First-principles data

Q: What does r2SCAN+rVV10 give for the band of the bend of OH bonded to Sn (the lower in wavenumber of 2 such; 2 modes per cell) at the reacting site before the step Sn-O-H* + HfCl4 → Sn-O-HfCl3* + HCl (earlier: SnCl4 binds at O-H and loses Cl as HCl, then H2O replaces the grafted group's Cl with OH, releasing HCl (three times)) on α-cristobalite SiO2(101) with 4.9 single silanols per nm² (1.6 nm² cell) (remark: not checked against measurements)?
A: The infrared band strength per cell for out-of-plane polarisation is 27 km/mol.

Task: estimate the RPBE on r2SCAN geometries result for one impact of a neutral 25 eV Ar atom on clean (110)-oriented molybdenum surface (incident along the normal, aimed at a point 0.1 Å from the highest Mo atom, on a line that passes 0.10 Å from Mo at the top and 1.47 Å from Mo 2.1 Å below the top, slab at 0 K, at the moment of the greatest force on the projectile) (remark: not checked against measurements; one trajectory, not a mean).
Answer: P.E. w.r.t. the resting slab and a non-interacting projectile 19.25 eV

Task: estimate the harmonic transition-state theory on r2SCAN+rVV10//rev-vdW-DF2 result for the reaction Cu(dmap)2* → Cu(dmap)* + dmap* on Al-terminated θ-CuAl2(001) precovered with 10.9 O per nm² (1.83 nm² cell, dmap: 1-dimethylamino-2-propoxide) (remark: the same calculation in rev-vdW-DF2 missed its lab check on clean surfaces' barriers; the surface itself rearranges; the layer rearranges into a higher form than its reference, and a lower one may exist; an adsorbed state may be short-lived; it may split as it lands; the layer has a lower arrangement that the search missed).
Answer: log10 k$_{fwd}$ (s⁻¹) at 200 °C 5.3, log10 k$_{fwd}$ (s⁻¹) at 300 °C 6.4 and log10 k$_{fwd}$ (s⁻¹) at 400 °C 7.1

Q: What does ωB97M-V//r2SCAN+rVV10 give for the etch reaction CaO(s) + 2 HCl(g) + pyridine(g) → CaCl2(py)(g) + H2O(g) (py = pyridine) of bulk solid CaO [Fm-3m] (remark: only r2SCAN+rVV10 has a lab check's verdict)?
A: The overall reaction energy, normalized per atom removed is -0.36 eV.

Task: estimate the r2SCAN result for W$_{5}$Si$_{3}$ (tungsten silicide) [I4/mcm] (W5Si3-type structure, in shear on (010) along [001], other stresses relaxed) (remark: not checked against measurements).
Answer: critical engineering shear strain at the stress peak 22.6 %

Q: What does r2SCAN ΔSCF give for a Zn atom (neighbours O at 1.98, 2.16, 2.17, 2.25 and 2.37 Å; H at 1.74 Å; nearest metal Zn at 2.48 Å; 1.74 Å from the defect) at an O vacancy holding one H (charge +1; as H on metal; the missing O was bonded to 1 In, 1 Ga and 2 Zn; nearest metals Zn at 1.8 Å, Zn at 1.9 Å, In at 2.2 Å, Ga at 2.3 Å and Zn at 3.4 Å) in a-In–Ga–Zn–O with cation ratio In:Ga:Zn = 2:1:3 (remark: not checked against measurements; a learned potential made the glass; without the cell's charged background, about 0.2 eV higher per unit of positive charge)?
A: The E$_{B}$(Zn 2p) − ⟨E$_{B}$(Zn 2p, defect-free film)⟩ is 0.14 eV.

Q: What does r2SCAN on HSE06 geometries give for Zn on Al's site next to interstitial H in α-Al2O3 [R-3c] (charge -1, spin 1/2, about C3 symmetry, nucleus: H with 1 Zn at 1.77 Å and 1 Al at 1.95 Å, part of the defect and with the most spin) (remark: this charge is never the stable one)?
A: The A$_{iso}$(¹H) is 1375 MHz, the T(¹H) (A∥ = A$_{iso}$ + 2T) is 6.29 MHz and the net spin within the atom's Voronoi cell is 0.622 electrons.

Q: What does RPBE//rev-vdW-DF2 give for Ni(CH2CHCH2)2 adsorbed on Al/Ni-terminated NiAl(110) precovered with 22.4 Ni per nm² (0.94 nm² cell) (remark: the same calculation in rev-vdW-DF2 missed its lab check on clean surfaces; the surface itself rearranges; the layer rearranges into a higher form than its reference, and a lower one may exist; an adsorbed state may be short-lived)?
A: The adsorption energy E$_{ads}$ (negative = bound) is -2.18 eV.

Task: estimate the TASK on r2SCAN geometries result for the R3m phase of InGaZnO$_{4}$ with tungsten impurities occupying 6.25% of the zinc lattice sites (7.7×10²⁰ per cm³) (crystal with Ga and Zn in separate layers, periodic array of neutral dopants, at the undoped r2SCAN lattice, site symmetry 3m, no spin-orbit coupling) (remark: not checked against measurements).
Answer: cell volume times rms matrix element of the dopant potential between conduction states separated by 0.60 Å⁻¹ and lying 1.09 eV from the band edge 30 eV Å³

Task: estimate the r2SCAN ΔSCF on r2SCAN+rVV10 geometries result for an O atom (in C6H17HfN2O; bonded to H and Hf; donating an H bond to O) of the adsorbed product of the step O-Hf(NEtMe)3* + H2O → O-Hf(NEtMe)2(OH)* + HNEtMe (earlier: Hf(NEtMe)4 binds at O-H and loses NEtMe as HNEtMe) on amorphous HfO$_{2}$ surface with OH at an areal density of 6.7 nm⁻² (coverage 0.84 per nm²) (remark: not checked against measurements; one small patch, and a learned potential made the glass; the product may have lower forms).
Answer: E$_{B}$(O 1s) − E$_{B}$(O 1s of O bonded to 2 H in gas-phase H$_{2}$O) -4.68 eV, initial-state term of ΔE$_{B}$(O 1s) relative to O attached to 2 H in H$_{2}$O gas -1.34 eV and final-state contribution to the O 1s core-level shift relative to O bonded to 2 H in gas-phase H$_{2}$O -3.34 eV

Task: estimate the rev-vdW-DF2//r2SCAN+rVV10 result for the reaction 1/2 O2(g) → O(surface) on O-covered Rh(111) at a coverage of 24.1 O atoms/nm², starting from the clean surface (0.75 nm² cell) (remark: r2SCAN+rVV10 missed its lab check; a rebuilt layer, which a real surface needn't reach; r2SCAN+rVV10's magnetism here may be an artefact).
Answer: average reaction energy from zero to this coverage -1.30 eV and mean energy of reaction for raising the coverage from 16.1 per nm² to this value -1.22 eV

Task: estimate the PBEsol on r2SCAN geometries result for an In dopant on an Al site in Mo-Al compound Mo$_{3}$Al [Pm$\bar{3}$n] (remark: not checked against measurements).
Answer: solution energy of In relative to bulk In and bulk Al 1.60 eV

Q: What does ωB97M-V/SMD//B3LYP-D4 give for the reaction in which the OH⁻ anion, accompanied by the N(CH$_{3}$)$_{4}$⁺ cation, splits the Si–O bond of Si(CH$_{3}$)$_{2}$(OH)–OSi(OH)$_{3}$ (a cluster model of a low-permittivity organosilicate) in water (3 further explicit waters, etchant at 1 mol/L, its parts already together, associative path) (remark: this method missed its lab check)?
A: The ΔG‡ at 25 °C (maximum rise in G from the reactants or any prior minimum) is 82.4 kJ/mol and the log10 of the pseudo-first-order Eyring rate constant per bond in s⁻¹ at 25 °C and 1 mol/L preassociated etchant is -1.6.

Q: What does HSE06 on r2SCAN geometries give for an O atom (bonded to 2 Ga and 1 Zn; 3.84 Å from the defect) at interstitial H (charge -1; as H on metal; nearest metals Zn at 1.6 Å, Zn at 2.0 Å, Zn at 2.4 Å, Ga at 2.5 Å and Ga at 2.9 Å) in amorphous ternary oxide containing gallium and zinc in a mole ratio of 1 to 2 (remark: such values missed their lab check; a learned potential made the glass; usually not the lowest form at this charge; includes a lasting rearrangement of the glass)?
A: The nuclear quadrupole coupling constant C_Q of ¹⁷O is 6.15 MHz.

Task: estimate the r2SCAN+rVV10 on rescaled rev-vdW-DF2 geometries result for O absorbed interstitially just under the (100) surface of W (1.2 O atoms/nm², most stable site 2.15 to 4.3 Å deep) (remark: the same calculation in rev-vdW-DF2 missed its lab check on pure metals).
Answer: E$_{abs}$ (O reference: H$_{2}$O(g) − H$_{2}$(g), exothermic if < 0) 2.87 eV and E$_{rel}$ with respect to O_ads 4.73 eV

Q: What does RPBE give for BaZrO$_{3}$ (barium zirconium oxide) [Pm$\bar{3}$m] (cubic perovskite structure)?
A: The a-axis length is 4.261 Å.

Q: What does r2SCAN with a full core hole give for an O atom (neighbours Ga at 1.84 Å (which has 4 O), Ga at 1.89 Å (4 O), Ga at 1.93 Å (4 O)) in amorphous Ga$_{2}$O$_{3}$ (defect-free, quenched sample 7, 1 eV broadening, energy scale calibrated to ZnO's measured peak) (remark: such values missed their lab check; a learned potential made the glass)?
A: The O K-edge absorption onset at a cross section of 0.25 Mb is 532.98 eV, the center of mass of the O K-edge XAS spectrum between 528 and 548 eV is 538.83 eV, the X-ray absorption peak energy E$_{p}$ (O K edge, 1st of 2 peaks) is 534.3 eV and the absorption peak position E$_{peak}$ at the O K edge (peak 2 of 2) is 538.5 eV.

Task: estimate the harmonic transition-state theory on rev-vdW-DF2 result for the reaction Ru(cyclo[CCHCHCHCHCH])(chd)* → Ru(chd)* + cyclo[CCHCHCHCHCH]* on Ru(0001) precovered with 7.5 CO per nm² (1.59 nm² cell, chd: 1,3-cyclohexadiene) (remark: this method missed its lab check on clean surfaces' barriers; an adsorbate's ring lies on the surface, and has nearly left its metal).
Answer: log10 k$_{fwd}$ (s⁻¹) at 200 °C 6.8, log10 k$_{fwd}$ (s⁻¹) at 300 °C 7.8 and log10 k$_{fwd}$ (s⁻¹) at 400 °C 8.6

Q: What does LAK on r2SCAN geometries give for a Zn atom (neighbours O at 1.93, 2.07 and 2.17 Å; H at 1.59 Å; nearest metal Ga at 2.72 Å; 1.59 Å from the defect) at an O vacancy with one H 2.3 Å away (charge 0; as H on metal; the missing O was bonded to 1 Ga and 2 Zn; the metals nearest to the vacant site are Ga at 1.7 Å, Zn at 1.8 Å, Zn at 2.2 Å, Zn at 2.6 Å and Ga at 3.2 Å) in a-In–Ga–Zn–O with cation ratio In:Ga:Zn = 1:3:6 (remark: not checked against measurements; a learned potential made the glass; the isotropic part lacks core polarization; this form is never the stable one in HSE06)?
A: The zinc-67 isotropic hyperfine constant is -34.4 MHz, the ⁶⁷Zn hyperfine principal value (smallest in magnitude) is -23.2 MHz, the principal ⁶⁷Zn HFCC (middle in magnitude) is -36.3 MHz and the ⁶⁷Zn hyperfine principal value (largest in magnitude) is -43.6 MHz.

Q: What does r2SCAN on HSE06 geometries give for a Ti–O defect pair (Ti$_\text{Al}$–O$_\text{N}$) in wurtzite AlN (charge 0, spin 1, about Cs symmetry)?
A: The total spin population on the Al atoms is 0.15 electrons, the total spin population on the N atoms is 0.18 electrons, the total spin population on the O atoms is 0.08 electrons and the total spin population on the Ti atoms is 1.59 electrons.

Task: estimate the r2SCAN ΔSCF on HSE06 geometries result for a Si atom (bonded to 1 F at 1.57 Å and 3 O at 1.61 to 1.62 Å; bonded to the added F; 3.4 Å into the amorphous SiO2 from the interface) at a Si dangling bond (backed by three O) with added F (charge 0; 2.6 Å into the amorphous SiO2 from the interface) in a stack of SiO$_{2}$ on (001) silicon (model 4) (remark: atoms' shifts narrowly missed their lab check; one small model of the interface; the frozen core made Si's shifts 12% too large in test molecules; includes this model's interface dipole).
Answer: silicon 2p core-electron binding energy relative to its average inside the Si with the defect absent 4.24 eV

Q: What does r2SCAN+rVV10 give for monolayer MoTe$_{2}$ with an adsorbed Ru_3 cluster (lowest flat-lying form) (remark: the flat form isn't level)?
A: The shortest Ru-Ru distance in the cluster is 2.32 Å, the nearest-neighbour distance to surface Te is 2.50 Å, the Σq_Bader over the cluster atoms is -0.19 e, the μ$_{spin}$(cluster), Hirshfeld is 3.8 μ_B and the energy to detach the cluster from the support with its shape held frozen (positive if bound) is 4.74 eV.

Q: What does r2SCAN+rVV10 give for the etch step (*N)Si(OH)3 + H2O(g) → *NH + Si(OH)4(g) (H2O breaking the last Si-N back bond, with a neighbouring group of the surface as the proton's relay; once the site has reacted with 2 H2O) on NH$_{2}$/NH-terminated a-Si$_{3}$N$_{4}$ (4.3 NH$_{2}$ nm⁻², 4.3 NH nm⁻²) (at the Si that starts bonded to O at 1.62, O at 1.64, O at 1.64 and N at 1.75 Å, whose 1.75 Å bond breaks, 1.16 nm² cell) (remark: not checked against measurements; its edge-sharing tetrahedra may be unusually reactive; one patch of a glass that a learned potential made; one site of one small amorphous model; the surface is metastable, as it has a lower form)?
A: The net energy change from isolated reactants to isolated products is 0.04 eV, the final-state energy relative to the separated reactants (products still adsorbed) is -0.93 eV and the desorption energy E$_{des}$ of the volatile product is 0.98 eV.

Task: estimate the rev-vdW-DF2 result for SiH2I adsorbed on Ni-terminated δ-Ni2Si(100) (axes b < a < c) precovered with 2.9 PF3 per nm² (1.05 nm² cell) (remark: the layer rearranges into a higher form than its reference, and a lower one may exist).
Answer: shortest adsorbate-to-substrate Si–Ni bond distance 2.23 Å, shortest adsorbate-to-substrate H–Ni bond distance 1.62 Å, shortest adsorbate-to-substrate I–Ni bond distance 2.65 Å, longest silicon-hydrogen bond length in the adsorbate 1.68 Å and Si–I bond length in the adsorbate 2.68 Å

Q: What does r2SCAN give for an interstitial Tl atom in fluorinated silicate glass (SiOF) containing 7% F (charge +1, mean over cells) (remark: the glass is a bond-switching model)?
A: The QTAIM charge of Tl at the start of migration is 0.91 e, the net spin moment at the start of migration is 0.0 μ_B, the nearest-neighbour distance of Tl in the initial state of migration is 2.81 Å and the strain energy of the amorphous host at the initial state of the hop is 0.22 eV.

Q: What does HSE06 give for an Ir dopant on an In site in cubic In$_{2}$O$_{3}$ (charge +2, spin 1, on the In site with 6 O at a mean 2.18 Å, about Ci symmetry, nucleus: In with 6 O at 2.12 to 2.28 Å, 3.37 Å from the atom with the most spin, mean of 2 alike) (remark: the isotropic part lacks core polarization)?
A: The principal ¹¹⁵In hyperfine coupling constant of smallest magnitude is -9.19 MHz, the intermediate-magnitude principal value of the ¹¹⁵In hyperfine tensor is -10.2 MHz and the largest-magnitude principal component of the indium-115 hyperfine interaction is -10.4 MHz.

Q: What does HSE06 on r2SCAN geometries give for yttrium on the gallium sublattice at a threading edge dislocation with b = 1/3⟨11-20⟩ in GaN (gallium nitride) [P6$_{3}$mc] (Burgers vector 1/3⟨11-20⟩, line along [0001], glide plane (1-100), core structure: 8 ring, one defect per 10.4 Å of line) (remark: not checked against measurements)?
A: The thermodynamically stable defect charge state at the core, midgap Fermi level is 0.00 e and the most stable charge state in the bulk with the Fermi level at mid-gap is 0.00 e.

Q: What does HSE06 on r2SCAN geometries give for a Ga atom (bonded to 3 O and 1 H; to 4 O without the defect; 1.69 Å from the defect) at an O vacancy holding one H (charge +1; as H on metal; the missing O was bonded to 3 Ga; nearest metals Ga at 1.7 Å, Ga at 1.8 Å, Ga at 2.6 Å, Ga at 3.3 Å and Ga at 3.4 Å) in amorphous ternary oxide containing gallium and zinc in a mole ratio of 5 to 1 (remark: such values missed their lab check; a learned potential made the glass; includes a lasting rearrangement of the glass)?
A: The ⁷¹Ga quadrupole coupling constant (C_Q) is -22.9 MHz.

Task: estimate the HSE06 result for a vacancy–Al defect pair (V$_\text{Ga}$–Al$_\text{Ga}$) in InGaZnO$_{4}$ (indium gallium zinc oxide) [P2/m] (with its cations ordered, net spin 1 μB at charge -2 and 0 μB at charge -3, in a metastable form at charge -3) (remark: the carrier changes its orbital on the way; such barriers missed their lab check, and real ones can be far lower).
Answer: height of the crossing point above the initial-state minimum in the configuration coordinate diagram, electron capture at q = -2 0.00 eV, Marcus barrier for conduction-band electron capture by the -2 charge state 0.01 eV and Marcus barrier height for hole trapping at the defect with charge -3 0.09 eV

Task: estimate the r2SCAN+rVV10 result for the etch step HF(g) → F (on 3 Zn) + H (on 1 O), with the surface's O-Zn parted (HF splitting its H-F bond, starting over Zn and O) on fluorinated wurtzite ZnO(10-10), with 11.9 F per nm² (1.34 nm² cell) (remark: the saddle covers only a later part of the step; the surface is metastable, as it has a lower form).
Answer: fluorine–hydrogen separation in the transition state for the bond that breaks 1.39 Å

Task: estimate the HISS result for F_O in amorphous In-Ga oxide (In:Ga = 3:1) (at an O site originally bonded to Ga at 1.95 Å, In at 2.14 Å, In at 2.26 Å, In at 2.45 Å) (remark: a learned potential made the glass; not checked against measurements; one site in one model; includes a lasting rearrangement of the glass).
Answer: Fermi level, counted upwards from the conduction band minimum, at which the ion takes two electrons and parts into a neutral O vacancy and a distant ion (charge +1) 0.74 eV

Task: estimate the LDA result for Cd-substituted perovskite BaZrO$_{3}$ (1 Cd on Ba sites per 8 formula units) (stress-free, space group Pm, pseudocubic axes a ≤ b ≤ c, single domain at 0 K and fixed strain) (remark: the same calculation in r2SCAN+rVV10 missed its lab check; the cell is polar, so this may be a frozen ferroelectric's response).
Answer: minimum principal static relative permittivity 34.3, intermediate principal static dielectric constant 39.1 and largest principal zero-frequency dielectric constant 39.4